Computed values

At the r2SCAN meta-GGA level, α-AgAlO2 (P = 3 GPa) shows an isotropic shear modulus μ (Hill approximation) of 62.94 GPa, a modulus of elasticity (Hill average) of 169.9 GPa, an elastic constant C11 of 341.7 GPa, an elastic constant C12 of 98.35 GPa and an elastic constant C13 of 76.25 GPa.

At the PET-MAD-S 1.6 (machine-learned potential) level, CaNbP (No. 129) shows an isotropic shear modulus μ (Hill approximation) of 40.27 GPa, a modulus of elasticity (Hill average) of 105.4 GPa, an elastic constant C11 of 138.9 GPa, an elastic constant C12 of 125.4 GPa, an elastic constant C13 of 45.91 GPa and an elastic constant C33 of 134.3 GPa.

At the DFT (PBEsol) level, Cl6Cs2IrLi (No. 164) shows an isotropic shear modulus μ (Hill approximation) of 6.71 GPa, a modulus of elasticity (Hill average) of 17.20 GPa, an elastic constant C11 of 28.41 GPa, an elastic constant C12 of 8.95 GPa and an elastic constant C13 of 3.49 GPa.

According to r2SCAN meta-GGA, ordered Ga0.5In0.5As0.5Sb0.5 (No. 25) has an isotropic shear modulus μ (Hill approximation) of 30.56 GPa, a modulus of elasticity (Hill average) of 77.21 GPa, a Poisson's ratio νH in the Hill approximation of 0.263, a Vickers hardness predicted by an empirical model of 4.615 GPa, an isotropic aggregate VP of 4.153 km/s and a polycrystalline shear wave velocity of 2.355 km/s.

At the PET-OMat-S (machine-learned potential) level, PtSn3S7Se (R3m) shows an isotropic shear modulus μ (Hill approximation) of 24.40 GPa, a modulus of elasticity (Hill average) of 60.82 GPa, an elastic constant C11 of 69.89 GPa, an elastic constant C12 of 21.90 GPa, an elastic constant C13 of 22.07 GPa and an elastic constant C33 of 89.85 GPa.

According to PET-OMat-S (machine-learned potential), GaInAsN (P3m1) has an isotropic shear modulus μ (Hill approximation) of 13.35 GPa, a modulus of elasticity (Hill average) of 37.60 GPa, an elastic constant C11 of 78.58 GPa, an elastic constant C12 of 52.34 GPa, an elastic constant C13 of 57.89 GPa and an elastic constant C33 of 148.7 GPa.

At the PET-OMat-S (machine-learned potential) level, AlGa4InNi6 (No. 139) shows an isotropic shear modulus μ (Hill approximation) of 47.26 GPa, a modulus of elasticity (Hill average) of 127.8 GPa, a maximum zone-centre vibrational frequency of the computational cell of 253.7 cm⁻¹, an energy relative to the composition-weighted average of Ni3Ga2Al and Ni3Ga2In in their P4/mmm forms of 25.02 meV/atom, a Poisson's ratio νH in the Hill approximation of 0.352 and an isotropic aggregate VP of 4.986 km/s.

According to DFT (PBEsol), ordered In0.75Ga0.25As0.75Sb0.25 (No. 6) has an isotropic shear modulus μ (Hill approximation) of 26.07 GPa, a modulus of elasticity (Hill average) of 67.27 GPa, a Poisson's ratio νH in the Hill approximation of 0.290, a Vickers hardness predicted by an empirical model of 3.936 GPa, an isotropic aggregate VP of 3.979 km/s and a polycrystalline shear wave velocity of 2.163 km/s.

According to PET-OMAD-S (machine-learned potential), α-B (No. 166) (P = 10 GPa) has an isotropic shear modulus μ (Hill approximation) of 225.4 GPa, a modulus of elasticity (Hill average) of 506.2 GPa, an elastic constant C11 of 506.1 GPa, an elastic constant C12 of 77.04 GPa, an elastic constant C13 of 60.17 GPa and an elastic constant C33 of 612.5 GPa. As measured, B (phase not stated) at ambient pressure has a shear modulus of 201 GPa (ceramic, ultrasonic velocity) and a Young's modulus of 393 GPa.

At the PET-OMat-S (machine-learned potential) level, MoN3TaW (No. 146) shows an isotropic shear modulus μ (Hill approximation) of 176.1 GPa, a modulus of elasticity (Hill average) of 453.9 GPa, an elastic constant C11 of 608.9 GPa, an elastic constant C12 of 217.3 GPa, an elastic constant C13 of 233.8 GPa and an elastic constant C33 of 637.3 GPa.

At the r2SCAN meta-GGA level, Co6GaSn4Zn (No. 191) (remark: doubtful) shows an isotropic shear modulus μ (Hill approximation) of 59.46 GPa, a modulus of elasticity (Hill average) of 152.8 GPa, an elastic constant C11 of 203.8 GPa, an elastic constant C12 of 104.0 GPa, an elastic constant C13 of 54.49 GPa and an elastic constant C33 of 232.8 GPa.

At the PET-OMAD-S (machine-learned potential) level, ordered PbSe0.5Te0.25S0.25 (No. 8) shows an isotropic shear modulus μ (Hill approximation) of 23.52 GPa, a modulus of elasticity (Hill average) of 60.52 GPa, a maximum zone-centre vibrational frequency of the computational cell of 168.2 cm⁻¹, an energy relative to the composition-weighted average of Pb2SeTe and Pb2SeS in their C2/m forms of 4.845 meV/atom, a Poisson's ratio νH in the Hill approximation of 0.286 and an isotropic aggregate VP of 3.091 km/s.